Within HSE06 on r2SCAN geometries, a Zn atom (bonded to 4 O; 3.28 Å from the defect) at an O vacancy holding one H (charge +1; as H on metal; the missing O was bonded to 1 Ga and 3 Zn; nearest metals Zn at 1.8 Å, Zn at 1.8 Å, Zn at 2.7 Å, Zn at 2.9 Å and Ga at 2.9 Å) in amorphous multicomponent oxide with In, Ga and Zn cations in a mole ratio of 1:3:6 (remark: such values missed their lab check; a learned potential made the glass; includes a lasting rearrangement of the glass) is found to have a zinc-67 quadrupolar coupling C_Q of 16.0 MHz. Within r2SCAN, a Zn atom (bonded to 4 O at 1.99 to 2.14 Å) in a-Ga-Zn-O (cation ratio Ga:Zn = 1:5) (defect-free, quenched sample 5) (remark: such values missed their lab check; a learned potential made the glass) is found to have a zinc-67 quadrupolar coupling C_Q of 19.4 MHz and an electric field gradient asymmetry parameter of 0.34. Within LAK on r2SCAN geometries, a Zn atom (bonded to 4 O; 3.51 Å from the defect) at interstitial H (charge -1; as a hydroxyl; nearest metals Zn at 2.4 Å, Zn at 2.5 Å, Zn at 2.8 Å, Zn at 2.8 Å and Zn at 2.8 Å) in a-In-Zn-O (cation ratio In:Zn = 1:1) (remark: such values missed their lab check; a learned potential made the glass; it may ionize in a larger cell; metals trap two of the electrons, and in HSE06 such forms are almost never as stable as charge +1) is found to have a zinc-67 quadrupolar coupling C_Q of 26.5 MHz. A Zn atom (neighbours O at 1.96, 2.00 and 2.04 Å; H at 1.59 Å; nearest metal Zn at 2.72 Å; 1.59 Å from the defect) at an O vacancy with one H 3.5 Å away (charge -1; as H on metal; the missing O was bonded to 1 In and 3 Zn; the metals nearest to the vacant site are In at 1.6 Å, Zn at 1.9 Å, Zn at 2.6 Å, Zn at 2.6 Å and Zn at 3.0 Å) in a-In-Zn-O (cation ratio In:Zn = 1:5) was studied in HSE06 on r2SCAN geometries (remark: such values missed their lab check; a learned potential made the glass; metals trap two of the electrons, and in HSE06 such forms are almost never as stable as charge +1; includes a lasting rearrangement of the glass), where its zinc-67 quadrupolar coupling C_Q equals 24.5 MHz and its electric field gradient asymmetry parameter equals 0.79. Within HSE06 on r2SCAN geometries, a Zn atom (bonded to 4 O; 3.79 Å from the defect) at two interstitial H from a split H2 (charge 0; as one H on metal and a hydroxyl; the metals nearest to either H are In at 1.9 Å, Zn at 2.4 Å, Zn at 2.4 Å, Zn at 2.5 Å and Zn at 2.5 Å) in amorphous In-Ga-Zn oxide (In:Ga:Zn = 2:1:2) (remark: such values missed their lab check; a learned potential made the glass; the sign means little, as η is near 1) is found to have a zinc-67 quadrupolar coupling C_Q of -10.0 MHz. A Zn atom (neighbours O at 1.93, 1.99 and 2.02 Å; H at 1.68 Å; nearest metal In at 3.09 Å; 1.68 Å from the defect) at an O vacancy holding one H (charge -1; as H on metal; the missing O was bonded to 2 In and 2 Zn; nearest metals Zn at 1.9 Å, In at 2.1 Å, Zn at 2.7 Å, In at 3.0 Å and Ga at 3.2 Å) in amorphous multicomponent oxide with In, Ga and Zn cations in a mole ratio of 1:1:2 was studied in r2SCAN (remark: such values missed their lab check; a learned potential made the glass; metals trap two of the electrons, and in HSE06 such forms are almost never as stable as charge +1), where its zinc-67 quadrupolar coupling C_Q equals -20.2 MHz and its electric field gradient asymmetry parameter equals 0.32. Within HSE06 on r2SCAN geometries, a Zn atom (bonded to 4 O; 3.34 Å from the defect) at an O vacancy holding one H (charge +1; as H on metal; the missing O was bonded to 2 Ga and 1 Zn; nearest metals Zn at 1.9 Å, Ga at 2.0 Å, Ga at 3.1 Å, Zn at 3.3 Å and Zn at 3.5 Å) in a-Ga-Zn-O (cation ratio Ga:Zn = 1:1) (remark: such values missed their lab check; a learned potential made the glass) is found to have a zinc-67 quadrupolar coupling C_Q of 26.0 MHz. Within LAK on r2SCAN geometries, a Zn atom (neighbours O at 1.94, 2.03, 2.08, 2.11 and 2.16 Å; nearest metal Zn at 2.68 Å; 2.79 Å from the defect) at interstitial H (charge +1; as a hydroxyl; nearest metals Zn at 2.2 Å, In at 2.5 Å, In at 2.7 Å, Zn at 2.8 Å and Zn at 2.9 Å) in amorphous In-Zn oxide (In:Zn = 1:2) (remark: such values missed their lab check; a learned potential made the glass) is found to have a zinc-67 quadrupolar coupling C_Q of -14.3 MHz and an electric field gradient asymmetry parameter of 0.78.